compound & symmetry & system & theory & remark & result \\
\hline
tetragonal TaRu$_{3}$ & I4/mmm, No. 139 & on the lattice of TaAl3 & DFT (r2SCAN) & - & mean nearest-neighbor separation 2.711 Å; mean bond length between the Ru site and its 12 nearest neighbours 2.812 Å \\
tetragonal Ba$_{6}$Bi$_{3}$N$_{2}$ & I4/mmm, No. 139 & +2% uniaxial strain along [110], other dimensions held & DFT (r2SCAN) & - & mean nearest-neighbor separation 2.922 Å; shortest bond length from Bi to its first coordination sphere 3.664 Å; maximum first-shell bond length around bismuth 4.344 Å \\
orthorhombic Hf$_{2}$ZrTi$_{3}$Ge$_{2}$Si & Amm2, No. 38 & on the lattice of ZrNb2Ti3Ge2Si & DFT (r2SCAN) & - & mean nearest-neighbor separation 2.623 Å; mean bond length between the Hf site and its 11 nearest neighbours 2.922 Å \\
monoclinic Sc$_{6}$Bi$_{2}$SbTe$_{3}$ & C2/m, No. 12 & -4.5% biaxial strain in the (001) plane, other dimensions held & DFT (r2SCAN) & - & mean nearest-neighbor separation 2.849 Å; shortest bond length from Bi to its first coordination sphere 2.883 Å; maximum first-shell bond length around bismuth 2.884 Å \\
tetragonal Ti$_{4}$TaAl$_{5}$ & P4/mmm, No. 123 & +1.6% biaxial strain in the (001) plane, other dimensions held & DFT (r2SCAN) & - & mean nearest-neighbor separation 2.857 Å; shortest bond length from Ta to its first coordination sphere 2.857 Å; maximum first-shell bond length around tantalum 2.901 Å \\
rhombohedral Sb2Te3 & R-3m & +2.25% shear strain between [1-100] and [0001] & HSE06+D3 & - & mean nearest-neighbor separation 3.011 Å; shortest bond length from Te to its first coordination sphere 2.978 Å; maximum first-shell bond length around tellurium 3.152 Å \\
rhombohedral BeHg$_{3}$S$_{2}$Te$_{2}$ & R3m, No. 160 & on the lattice of BeCd3S2Te2 & DFT (PBEsol) & - & mean nearest-neighbor separation 2.428 Å; mean bond length between the Hg site and its 4 nearest neighbours 2.638 Å \\
3R delafossite YCuO$_{2}$ & - & +2.4% biaxial strain in the (10-10) plane, other dimensions held & hybrid DFT (HSE06) & - & mean nearest-neighbor separation 1.971 Å; shortest bond length from O to its first coordination sphere 1.862 Å; maximum first-shell bond length around oxygen 1.862 Å \\
rhombohedral Mo$_{3}$S$_{4}$ & R-3, No. 148 & +3% shear strain between [11-20] and [0001] & DFT (r2SCAN) & - & mean nearest-neighbor separation 2.419 Å; shortest bond length from S to its first coordination sphere 2.406 Å; maximum first-shell bond length around sulfur 2.458 Å \\
orthorhombic Ga$_{4}$Sb$_{4}$P$_{5}$As$_{3}$ & Pmm2, No. 25 & on the lattice of Ga4Al4P5As3 & DFT (r2SCAN) & - & mean nearest-neighbor separation 2.397 Å; mean bond length between the Sb site and its 4 nearest neighbours 2.614 Å \\
trigonal Hf$_{2}$SnSSe$_{5}$ & P3m1, No. 156 & +2% biaxial strain in the (0001) plane, other dimensions held & HSE06+D3 & - & mean nearest-neighbor separation 2.662 Å; shortest bond length from Se to its first coordination sphere 2.677 Å; maximum first-shell bond length around selenium 2.700 Å \\
trigonal Zr$_{3}$CrAl$_{2}$C$_{2}$ & P-3m1, No. 164 & on the lattice of Zr3NbAl2C2 & DFT (PBEsol) & - & mean nearest-neighbor separation 2.406 Å; mean bond length between the Cr site and its 3 nearest neighbours 2.055 Å \\
La3Au3Al4Ga2 & Cm & +5.4% shear strain between [001] and [010] & DFT (r2SCAN) & - & mean nearest-neighbor separation 2.728 Å; shortest bond length from Al to its first coordination sphere 2.569 Å; maximum first-shell bond length around aluminum 2.923 Å \\
tetragonal NaCu$_{2}$SbS$_{4}$ & I-42m, No. 121 & on the lattice of AgCu2SbS4 & DFT (r2SCAN) & - & mean nearest-neighbor separation 2.338 Å; mean bond length between the Na site and its 4 nearest neighbours 2.610 Å \\
tetragonal Co$_{2}$RuNi$_{2}$Al$_{5}$ & P4mm, No. 99 & -4.5% uniaxial strain along [001], other dimensions held & DFT (PBEsol) & - & mean nearest-neighbor separation 2.445 Å; shortest bond length from Ru to its first coordination sphere 2.480 Å; maximum first-shell bond length around ruthenium 2.497 Å \\
orthorhombic ordered CdSe$_{0.125}$Te$_{0.875}$ & Pmm2, No. 25 & on the lattice of Hg8SeTe7 & DFT (r2SCAN) & - & mean nearest-neighbor separation 2.803 Å; mean bond length between the Cd site and its 4 nearest neighbours 2.827 Å \\
tetragonal Lu$_{2}$CuO$_{4}$ & I4/mmm, No. 139 & on the lattice of La2CuO4 & DFT (PBEsol) & - & mean nearest-neighbor separation 2.155 Å; mean bond length between the Lu site and its 4 nearest neighbours 2.287 Å \\
trigonal Nb$_{4}$Ta$_{3}$Mo$_{2}$ & P-3m1, No. 164 & on the lattice of Nb4W3Mo2 & DFT (r2SCAN) & - & mean nearest-neighbor separation 2.772 Å; mean first-shell distance ⟨R⟩ for the Ta site 2.931 Å \\
orthorhombic Pt$_{3}$MoSe$_{6}$Te$_{2}$ & Pmm2, No. 25 & on the lattice of W3MoSe6Te2 & r2SCAN+D3(BJ) & - & mean nearest-neighbor separation 2.561 Å; mean bond length between the Pt site and its 6 nearest neighbours 2.636 Å \\
monoclinic Cu$_{2}$SiS$_{3}$ & Cc, No. 9 & +3% biaxial strain in the (001) plane, other dimensions held & hybrid DFT (HSE06) & - & mean nearest-neighbor separation 2.203 Å; shortest bond length from Cu to its first coordination sphere 2.316 Å; maximum first-shell bond length around copper 2.538 Å \\
rhombohedral Mg$_{5}$Hg$_{2}$Se$_{7}$ & R3m, No. 160 & on the lattice of Cd5Hg2Se7 & hybrid DFT (HSE06) & - & mean nearest-neighbor separation 2.652 Å; mean bond length between the Mg site and its 4 nearest neighbours 2.649 Å \\
monoclinic C$_{8}$H$_{32}$B$_{6}$CrO$_{2}$ & P2$_{1}$/c, No. 14 & at 1.5 GPa & r2SCAN+rVV10 & not the ground state & mean nearest-neighbor separation 1.178 Å; maximum first-shell bond length around chromium 1.983 Å \\
epsilon-dititanium nitride & - & +1.5% shear strain between [110] and [001] & DFT (r2SCAN) & - & mean nearest-neighbor separation 2.066 Å; shortest bond length from N to its first coordination sphere 2.060 Å; maximum first-shell bond length around nitrogen 2.084 Å \\
monoclinic Zr$_{2}$CN & C2/m, No. 12 & on the lattice of Ti2CN & DFT (r2SCAN) & - & mean nearest-neighbor separation 2.135 Å; mean bond length between the Zr site and its 6 nearest neighbours 2.142 Å \\
triclinic K$_{2}$Sb$_{2}$TeSe$_{3}$ & P1, No. 1 & on the lattice of Rb2Sb2TeSe3 & hybrid DFT (HSE06) & - & mean nearest-neighbor separation 2.805 Å; mean bond length between the K site and its 6 nearest neighbours 3.591 Å \\
monoclinic dialuminum trisulfide (Al$_{2}$S$_{3}$) & Cm, No. 8 & on the lattice of Ga2S3 & hybrid DFT (HSE06) & - & mean nearest-neighbor separation 2.213 Å; mean bond length between the Al site and its 4 nearest neighbours 2.269 Å \\
hexagonal CaGaGe & P6$_{3}$/mmc, No. 194 & on the lattice of CaGaPb & DFT (PBEsol) & - & mean nearest-neighbor separation 2.888 Å; mean bond length between the Ge site and its 3 nearest neighbours 2.741 Å \\
orthorhombic ZrW$_{3}$Si$_{2}$ & Fmm2, No. 42 & on the lattice of ZrTa3Si2 & DFT (r2SCAN) & - & mean nearest-neighbor separation 2.631 Å; mean bond length between the W site and its 15 nearest neighbours 3.062 Å \\
trigonal TlGaSTe & P3m1, No. 156 & +3% biaxial strain in the (0001) plane, other dimensions held & r2SCAN+D3(BJ) & - & mean nearest-neighbor separation 2.633 Å; shortest bond length from Tl to its first coordination sphere 2.621 Å; maximum first-shell bond length around thallium 2.859 Å \\
SrPb2N2 & P-3m1 & on the lattice of SrCa2N2 & DFT (r2SCAN) & - & mean nearest-neighbor separation 2.540 Å; mean bond length between the Pb site and its 4 nearest neighbours 2.694 Å \\
VPd6Au2 & C2/m & +3% shear strain between [001] and [010] & DFT (r2SCAN) & - & mean nearest-neighbor separation 2.736 Å; shortest bond length from V to its first coordination sphere 2.716 Å; maximum first-shell bond length around vanadium 2.827 Å \\
rhombohedral Nb$_{2}$V$_{3}$Mo & R-3m, No. 166 & on the lattice of Nb2Cr3Mo & DFT (r2SCAN) & - & mean nearest-neighbor separation 2.628 Å; mean bond length between the V site and its 6 nearest neighbours 2.489 Å \\